First-principles data

NbCs3O8 (#121), neutral Vac_O (site 1 of 2), 24-atom cell, from the pure elements by DFT (r2SCAN) => defect formation energy -0.07 eV
RhCa2 (#225), Pb_Rh, 1 in 16 by r²SCAN+SOC => substitution energy -1.59 eV
AlAgZr (#157), neutral Zr_Al, 27-atom cell by DFT (r2SCAN) => mean outward shift of the defect site's first shell of neighbours 0.051 Å, largest shift of a host atom 0.167 Å
RuIrO4 (Cmmm), neutral Ir vacancy, 24-atom cell, from the pure elements by hybrid DFT (HSE06) (remark: doubtful: it includes the strain energy of another functional's geometry) => defect formation energy 4.49 eV
RhIrW2 (#123), (110) facet, 3.9 Å film by hybrid DFT (HSE06) (remark: doubtful) => density of states within about 0.2 eV of the Fermi level 0.716 states/eV per atom
Co6WNb (#25) by DFT (r2SCAN) (remark: doubtful) => volume 11.9 Å³/atom
SnZnAgZr (#47), Ge_Sn, 1 in 8 by DFT (LDA) => density of states within about 0.4 eV of the Fermi level 0.364 states/eV per atom
Ca2LaCu4Ga2 (C2/m), neutral Ga vacancy, 27-atom cell by DFT (r2SCAN) => density of states within about 0.4 eV of the Fermi level 0.567 states/eV per atom
In3Au4Pd2, (001) thin film, about 8 Å thick (on the ordered crystal's own axes), with Ag for the outermost In by hybrid DFT (HSE06) => work function 4.60 eV
Ni2Fe3 (#53), (100) facet, 4.0 Å film by DFT (r2SCAN) (remark: doubtful: it includes the strain energy of another functional's geometry) => surface energy 2.23 J/m2
Pb2Sr2NaB3N6 (#69) by hybrid DFT (HSE06) => bulk modulus 79 GPa
Ta2CrC3 (P-3m1), neutral Cr-on-Ta antisite (site 1 of 3), 48-atom cell by PBEsol+DMFT => largest lasting moment of a d shell in the paramagnet 1.787 μB, largest instantaneous moment of a d shell 2.479 μB
MgGeP2 (I-42d), Bi substituting for P, 5% Bi by B3PW91 => calculated widest gap near the Fermi level 2.330 eV, calculated gap between filled and empty levels 2.330 eV; vs experimental value: undoped MgGeP2 (sphalerite, F-43m): band gap = 2.0 eV
ordered Ge0.6Si0.4 (#15), neutral Ge_Si (next to 4 Ge), 50-atom cell, Ge-rich by r²SCAN+SOC (remark: doubtful: it includes the strain energy of another functional's geometry) => defect formation energy 0.01 eV
Tl3Cs2Cl5 (#12), (100) facet, 6.7 Å film by DFT-PBEsol => surface energy 0.19 J/m2
In2Se5 (#1), S_Se (site 4 of 5), 1 in 20 by DSH+SOC => calculated widest gap near the Fermi level 2.063 eV, calculated gap between filled and empty levels 2.063 eV
ZnNiRh4 (#12), (100) facet, 13.0 Å film by DFT (LDA) (remark: doubtful: it includes the strain energy of another functional's geometry) => surface energy 2.22 J/m2
NbRuPt2 (P4/mmm), Cu substituting for Pt, 25% Cu by hybrid DFT (HSE06) => density of states within about 0.4 eV of the Fermi level 0.307 states/eV per atom
MnS6F2 (#12), 2D form, 2 layers by PBEsol+DMFT (remark: not the ground state) => largest lasting moment of a d shell in the paramagnet 4.899 μB, largest instantaneous moment of a d shell 4.910 μB
ZrTe2 (#166), 2D form, 2 layers by HSE06+D3(BJ) => density of states within about 0.2 eV of the Fermi level 0.151 states/eV per atom
BiAu2Mg (#123), neutral Vac_Bi, 32-atom cell by MS0 => density of states within about 0.4 eV of the Fermi level 0.346 states/eV per atom
Mn3Ge (#194) by DFT-PBEsol => lattice constant a 5.085 Å, lattice constant c 4.104 Å; vs experimental value: a = 5.347 Å (D0_19, composition Mn3.4Ge)
GaNb4Ge (#124), (101) facet, 10.0 Å film by vdW-DF2 => density of states within about 0.2 eV of the Fermi level 0.854 states/eV per atom
SnAu2BaS4 (#20), Bi_Sn, 1 in 4 by PET-MAD-S 1.6 (machine-learned potential) => substitution energy 1.11 eV